Relaxed structures from a DFT study of Pb at the Σ5 (310)[001] symmetric tilt grain boundary in bcc Mo

They can include metastable forms and reference structures, such as a clean host or a free molecule. Learned potentials proposed many of the starting structures, and made any amorphous part.

A slab (Mo129Pb), relaxed in r2SCAN with the first 15 atoms held:
130
Lattice="7.8769 4.9818 0 -7.8769 4.9818 0 0 0 37.72" pbc="T T F"
Mo -1.161 1.522 17.173
Mo 1.989 1.522 17.173
Mo -2.737 6.504 17.173
Mo 0.414 6.504 17.173
Mo 3.565 6.504 17.173
Mo -4.721 4.457 18.357
Mo -1.57 4.457 18.357
Mo 1.581 4.457 18.357
Mo 4.732 4.457 18.357
Mo 0.005 9.439 18.357
Mo -1.973 1.498 19.564
Mo 1.178 1.498 19.564
Mo -3.548 6.48 19.564
Mo -0.397 6.48 19.564
Mo 2.754 6.48 19.564
Pb -1.25 5.534 5.066
Mo -2.831 3.427 6.475
Mo 0.333 3.427 6.474
Mo 3.432 3.389 6.494
Mo -1.249 8.383 6.463
Mo 1.949 8.368 6.494
Mo -1.25 1.541 7.276
Mo 1.907 1.536 7.304
Mo -2.869 6.544 7.286
Mo 0.367 6.546 7.285
Mo 3.467 6.517 7.303
Mo -1.251 4.477 8.226
Mo 5.05 4.489 8.234
Mo 0.322 9.47 8.235
Mo -4.407 4.486 8.261
Mo 1.903 4.486 8.26
Mo -2.824 2.478 9.285
Mo 0.326 2.479 9.286
Mo 3.469 2.487 9.31
Mo -1.25 7.474 9.286
Mo 1.907 7.47 9.311
Mo 6.627 5.477 10.249
Mo -5.983 5.479 10.27
Mo -2.825 5.485 10.257
Mo 0.325 5.485 10.256
Mo 3.483 5.479 10.269
Mo -4.396 3.499 11.27
Mo -1.248 3.497 11.258
Mo 1.9 3.499 11.271
Mo 5.054 3.497 11.269
Mo 0.326 8.48 11.269
Mo 0.321 1.506 12.265
Mo -4.403 6.487 12.272
Mo -1.254 6.488 12.263
Mo 1.894 6.487 12.272
Mo 5.047 6.488 12.265
Mo -5.98 4.497 13.26
Mo -2.828 4.495 13.259
Mo 0.32 4.495 13.259
Mo 3.47 4.497 13.26
Mo 6.622 4.499 13.255
Mo -1.252 2.514 14.248
Mo 1.898 2.513 14.249
Mo -2.826 7.494 14.249
Mo 0.323 7.493 14.248
Mo 3.474 7.495 14.249
Mo 0.328 0.505 15.248
Mo -4.397 5.487 15.249
Mo -1.247 5.489 15.248
Mo 1.904 5.487 15.249
Mo 5.055 5.487 15.248
Mo 0.312 3.517 16.249
Mo 3.463 3.517 16.248
Mo -1.264 8.499 16.248
Mo 1.886 8.499 16.25
Mo -2.839 3.517 16.25
Mo -3.456 3.493 20.468
Mo -0.304 3.493 20.468
Mo 2.846 3.493 20.468
Mo -1.882 8.475 20.465
Mo 1.268 8.475 20.469
Mo -0.318 0.479 21.474
Mo -5.044 5.462 21.475
Mo -1.895 5.462 21.473
Mo 1.254 5.461 21.476
Mo 4.406 5.462 21.474
Mo -1.889 2.493 22.487
Mo 1.26 2.491 22.48
Mo -3.464 7.473 22.486
Mo -0.313 7.473 22.485
Mo 2.838 7.472 22.48
Mo -6.614 4.477 23.462
Mo -3.463 4.473 23.465
Mo -0.308 4.473 23.464
Mo 2.844 4.476 23.461
Mo 5.992 4.472 23.461
Mo -0.31 1.478 24.453
Mo -5.036 6.468 24.464
Mo -1.886 6.465 24.457
Mo 1.264 6.468 24.464
Mo 4.416 6.46 24.454
Mo -5.04 3.479 25.452
Mo -1.893 3.479 25.481
Mo 1.253 3.479 25.453
Mo 4.411 3.479 25.464
Mo -0.32 8.461 25.463
Mo -6.616 5.467 26.458
Mo -3.46 5.462 26.451
Mo -0.325 5.462 26.451
Mo 2.831 5.466 26.458
Mo 5.984 5.466 26.456
Mo -3.462 2.472 27.428
Mo -0.314 2.472 27.427
Mo 2.845 2.459 27.462
Mo -1.888 7.438 27.469
Mo 1.256 7.441 27.461
Mo -5.024 4.439 28.425
Mo 1.25 4.44 28.425
Mo 4.418 4.468 28.427
Mo -0.316 9.45 28.427
Mo -1.887 4.471 28.5
Mo -1.889 1.484 29.494
Mo 1.273 1.489 29.485
Mo -3.473 6.464 29.453
Mo -0.302 6.465 29.453
Mo 2.826 6.471 29.484
Mo -3.551 3.507 30.336
Mo -0.234 3.506 30.335
Mo 2.869 3.538 30.412
Mo -1.891 8.506 30.432
Mo 1.225 8.519 30.413
Mo -0.355 0.357 31.243
Mo 4.454 5.34 31.243
Mo -5.063 5.438 31.202
Mo 1.284 5.438 31.201
